wurtzite aluminum nitride (space group P6<sub>3</sub>mc), gold dopant on an aluminum site, charge 0, spin 1, about C1 symmetry, nucleus: N with 3 Al at 1.86 to 1.89 Å and 1 Au at 2.18 Å, 2.18 Å from the atom with the most spin by DD-PBE0 on HSE06 geometries -> ¹⁴N isotropic hyperfine coupling constant 11.2 MHz, axial part b of the ¹⁴N hyperfine interaction (A∥ = a<sub>iso</sub> + 2b) 9.80 MHz, ¹⁴N NQCC 4.18 MHz, spin-up minus spin-down electron count in the atom's Voronoi cell 0.406 electrons